Calculated properties

| Compound | Space group | System | Method | Remark | Result |
|---|---|---|---|---|---|
| Si2CN4 | Aea2 | interstitial Cr | DD-RSH-CAM | a lower state may be missing; this method missed its lab check on levels | full width at half maximum of the emission band at room temperature for electron capture at charge +2 0.78 eV |
| magnesium aluminium oxide spinel | Fd-3m | Ca dopant on a Mg site | DD-RSH-CAM | - | full width at half maximum of the emission band at room temperature for electron capture at charge +1 0.87 eV |
| InAlP2 | P-4m2 | interstitial Cr | DD-RSH-CAM | a lower state may be missing; this method missed its lab check on levels | full width at half maximum of the emission band at room temperature for electron capture at charge +2 0.25 eV |
| ordered AlSb0.5As0.5 | P-4m2 | Fe dopant on an Al site, chemically ordered alloy | DD-RSH-CAM | may be too deep; this method missed its lab check on levels | full width at half maximum of the emission band at room temperature for electron capture at charge 0 0.22 eV |
| BN | F-43m | vanadium (V, which isn't a vacancy) on B's site | HSE06 | this method missed its lab check on levels | full width at half maximum of the emission band at room temperature for electron capture at charge +1 0.63 eV |
| ordered Ga0.25Al0.75P | P-43m | Rh dopant on an Al site, chemically ordered alloy | HSE06 | - | 300 K emission peak width (FWHM) for capture of a VBM hole by the -1 charge state 0.26 eV |
| Al7BN8 | Cm | C interstitial, chemically ordered alloy | HSE06 | a lower state may be missing; a charge may not be stable; this method missed its lab check on levels | full width at half maximum of the emission band at room temperature for electron capture at charge +2 0.93 eV |
| B-ditantalum pentoxide | - | Fe dopant on a Ta site | HSE06 | this method missed its lab check on levels | full width at half maximum of the emission band at room temperature for electron capture at charge -1 0.77 eV |
| zinc-blende ZnS | F-43m | Te on S's site | DD-RSH-CAM | - | full width at half maximum of the emission band at room temperature for electron capture at charge +1 0.37 eV |
| ordered In0.125Al0.875N | Cm | Ce dopant on an Al site, ordered compound, not a random alloy, Wyckoff site 2a, 4 × N at d_avg = 1.91 Å | HSE06 | not checked against measurements | full width at half maximum of the emission band at room temperature for electron capture at charge +1 0.60 eV |
| YAl3N4 | Cm | Pd dopant on an Y site, chemically ordered alloy | DD-RSH-CAM | - | 300 K emission peak width (FWHM) for capture of a VBM hole by the -1 charge state 0.48 eV |
| YAG (Y3Al5O12) | Ia-3d | Ca on Y's site | DD-RSH-CAM | a lower state may be missing; a charge may not be stable; this method missed its lab check on levels | full width at half maximum of the emission band at room temperature for electron capture at charge 0 0.82 eV |